Calculated properties

Calculations on La2O2(O2) (space group C2/m) with r2SCAN, Reuss's bound at 300 K yield a B<sub>R</sub> (300 K, r2SCAN) of 121.8 GPa.
With r2SCAN, Reuss's bound at 300 K, we obtain for AcC2 (space group I4/mmm) a B<sub>R</sub> (300 K, r2SCAN) of 82.2 GPa.
Calculations on rhombohedral MgTiB<sub>2</sub>O<sub>6</sub> (space group R-3) with r2SCAN, Reuss's bound at 300 K yield a B<sub>R</sub> (300 K, r2SCAN) of 143.7 GPa.
With r2SCAN, Reuss's bound at 300 K, we obtain for rhombohedral TaScBe<sub>2</sub>O<sub>6</sub> (space group R-3) a B<sub>R</sub> (300 K, r2SCAN) of 192.9 GPa.
With r2SCAN, Reuss's bound at 300 K, we obtain for cubic TmPr<sub>3</sub> (space group Pm-3m) a B<sub>R</sub> (300 K, r2SCAN) of 32.8 GPa.
As measured, Al5SiO9.5 (alloy, mullite, Pbam) has a bulk modulus of 169.4 GPa (single crystal, 298 K, derived from single-crystal elastic constants, Brillouin spectroscopy). Calculations on monoclinic Al<sub>10</sub>Si<sub>2</sub>O<sub>19</sub> (space group Pm) with r2SCAN, Reuss's bound at 300 K yield a B<sub>R</sub> (300 K, r2SCAN) of 111.4 GPa.
Calculations on orthorhombic Ti<sub>5</sub>B<sub>6</sub> (space group Cmmm) with r2SCAN, Reuss's bound at 300 K yield a B<sub>R</sub> (300 K, r2SCAN) of 216.1 GPa.
Calculations on CaZr(BO3)2 (space group R-3) with r2SCAN, Reuss's bound at 300 K yield a B<sub>R</sub> (300 K, r2SCAN) of 111.1 GPa.
With r2SCAN, Reuss's bound at 300 K, we obtain for HoBO3 (space group No. 167) a B<sub>R</sub> (300 K, r2SCAN) of 147.5 GPa.
With r2SCAN, Reuss's bound at 300 K, we obtain for orthorhombic WY<sub>2</sub>N<sub>4</sub> (space group Pnma) a B<sub>R</sub> (300 K, r2SCAN) of 128.3 GPa.
Calculations on orthorhombic Zn<sub>2</sub>Ni (space group Immm) with r2SCAN, Reuss's bound at 300 K yield a B<sub>R</sub> (300 K, r2SCAN) of 130.9 GPa.
Calculations on triclinic W<sub>4</sub>ZrY<sub>7</sub>N<sub>16</sub> (space group P-1) with r2SCAN, Reuss's bound at 300 K yield a B<sub>R</sub> (300 K, r2SCAN) of 132.0 GPa.
Calculations on BaSrLa4Be2O10 (space group P21) with r2SCAN, Reuss's bound at 300 K yield a B<sub>R</sub> (300 K, r2SCAN) of 116.2 GPa.